MgCd3Hg2Zn2Te8 in C2
functional: PBE
hole mass (harmonic mean over directions): 0.123 m_e
energy of mixing from Cd2HgZnTe4 and Mg2HgZnTe4 in the I-4 structure: 0.316 meV/atom

ordered InSe₀.₅S₀.₅ in R3m, rhombohedral, freestanding sheet, 3-layer
functional: LDA
hole mass (harmonic mean over directions): 2.800 m_e